Calculated properties

When 3C-AlGaN2 (thickness 5 µm, doping 1.8e16 cm⁻³) is calculated with DFT-PBEsol, the formation energy relative to the binaries is 16.0 meV/atom.

When NaLa (P-3m1) is calculated with DFT (r2SCAN), the density is 3.60 g/cm³, the cohesive energy is 2.47 eV atom⁻¹ and the electronic density of states at the Fermi level N(EF) is 0.78 per eV per atom.

When SrIr2 (Fd-3m) is calculated with DFT (r2SCAN), the density is 13.73 g/cm³, the cohesive energy is 5.67 eV atom⁻¹ and the electronic density of states at the Fermi level N(EF) is 0.63 per eV per atom.

We ran r2SCAN on GaSb grown at 520 °C with anion share 0.6, incorporating 40% AlSb and 10^19.65 beryllium atoms per cm³ and found that its log₁₀(p/cm⁻³) is 19.65, its EA − EV is 0.0177 eV, its base-10 logarithm of the compensating charge per cubic centimeter is 12.1, its log₁₀ of the solubility C_sol in cm⁻³ is 19.97 and its dopant supersaturation is -0.127 eV.